Computed values

Crystal, Symmetry, System, Theory, Remark, Result
heavily bromine-doped β-Ga2O3 (C2/m) with dopants occupying 2.78% of the oxygen sites (1.6×10²¹ atoms/cm³), -, "periodic array of neutral dopants, site beside 3 Ga (1 of them tetrahedral), at the undoped r2SCAN lattice, no spin-orbit coupling", r²SCAN, the same calculation in HSE06 missed its lab check; forms that distort the whole host were lower, computed Δ(E_C − E_V) on doping for the host-like band edges -0.097 eV
gas-phase reaction e + (SiH3)2O → SiH2(OSiH3) + H⁺ + 2e, -, -, r2SCAN-D4//ωB97X-D3(BJ), not checked against measurements, 0 K thermochemical threshold energy 17.35 eV
vanadium on W's site beside O on Se's site in free-standing monolayer 2H-WSe2, -, -, rev-vdW-DF2, "a lower bound, as the guest's own compounds aren't counted; not checked against measurements", W-rich neutral formation energy relative to bcc V for V and gas-phase O2 for O -2.87 eV; Se-rich neutral formation energy relative to bcc V for V and gas-phase O2 for O -3.61 eV
freestanding anatase (I41/amd) TiO2 (112) slab with 6 cation layers, -, "double-sided HCl adsorption, 1 per side per 29 Å² cell", r2SCAN+rVV10, not checked against measurements; sensitive to the arrangement of H; the k-mesh can miss a band edge, ionisation potential averaged over the two faces 8.55 eV; E_ea averaged over the two sides 5.93 eV; computed electronic band gap (counting any surface states) 2.63 eV
reactant complex of the gas-phase ligand exchange Al(CH3CH(CH3)O)(CH3)2 + AlH3 → AlH(CH3CH(CH3)O)(CH3) + AlH2(CH3), -, singlet spin state, r2SCAN-D4//ωB97X-D3(BJ), not checked against measurements, relative enthalpy at 298 K (vs. separated reactants) -198.4 kJ/mol
Cu (copper), No. 225, Cl substituting for Cu at an intrinsic stacking fault (ISF) on (111), RPBE on r2SCAN geometries, not checked against measurements, segregation energy at the site closest to the fault plane (negative = bound) -0.103 eV
SiH adsorbed on the Mo(110) surface precovered with 14.3 × 10^14 Si atoms/cm², -, lateral cell area: 1.12 nm², rev-vdW-DF2, this method missed its lab check on clean surfaces; the surface itself rearranges, formation energy relative to SiH4(g) and H2(g) -0.35 eV; adsorption energy difference from the bare surface (positive if weaker) 1.15 eV
InGaZnO4 (IGZO), No. 10, "Si atom occupying a Ga lattice site neighboring a N atom occupying an O lattice site (Si_Ga–N_O), Ga and Zn ordered in rows, charge +1, spin 1/2, on the O site with 2 Ga and 2 Zn at a mean 2.03 Å, about C1 symmetry, nucleus: N with 1 Si at 1.76 Å, 1 Ga at 1.99 Å and 1 Zn at 2.04 Å, part of the defect and with the most spin", PBEsol on HSE06 geometries, -, isotropic ¹⁴N hfcc 24.3 MHz; b(¹⁴N) in A∥ = a + 2b 33.2 MHz; quadrupolar coupling constant C_Q for nitrogen-14 3.32 MHz; spin density integrated over the atom's Voronoi cell 0.700 electrons
wz-GaN with a cation-site Sc concentration of 41.7%, -, "film orientation (0001), +3% biaxial strain, Ga28Sc20N48 simulation cell, one quasi-random structure", GGA-PBEsol, the same calculation in r2SCAN+rVV10 missed its lab check, optical dielectric constant normal to the c-axis 6.52; ε_∞ parallel to c 6.82
"SiO2(101) (α-cristobalite, single SiOH: 4.9 nm⁻²)", -, "surface O atom (bonded to H and Si, and to Hf of the adsorbate; level with the adsorbate-free surface's top heavy atom) beside the adsorbed product of the step O-Hf(NEt2)3* → O-Hf(NEt2)(NEtCHMe)* + HNEt2 (earlier: Hf(NEt2)4 binds at O-H and loses NEt2 as HNEt2), adsorption density 0.61 nm⁻²", r2SCAN on r2SCAN+rVV10 geometries, the product may have lower forms, "Q_Bader of O (ground state) -1.47 e; QTAIM charge of O in the presence of the core hole, including the hole's charge -0.91 e"
NiSi2 (nickel disilicide), No. 225, "unsupported 1.24-nm-thick nanosheet with (111) faces, made, 12 atomic layers, Si termination top and bottom, bulk-truncated d_12(Si–Ni) = 0.78 Å, ordered O adatoms (8 nm⁻²) on the top face only, 300 K, I ∥ [10-1]", PBEsol on rescaled r2SCAN geometries, not checked against measurements, "width-normalised Sharvin conductance G_Sh/W 7.02 G₀/nm; ballistic electrical conductance divided by cross-section area 0.437 ×10¹⁵ S/m²; ballistic G/A as a fraction of the bulk value 0.748; relative conductivity σ/σ_bulk (constant-τ approximation, same τ for both) 0.525; G_bal/G_bal,clean along the same crystal direction 0.837"
surface decomposition of (CH3)3CNH* to (CH3)3CN* + H* on the Si termination of Mo5Si3(110), -, -, optB88-vdW//rev-vdW-DF2, the same calculation in rev-vdW-DF2 missed its lab check, transition-state energy relative to the adsorbed reactant 1.24 eV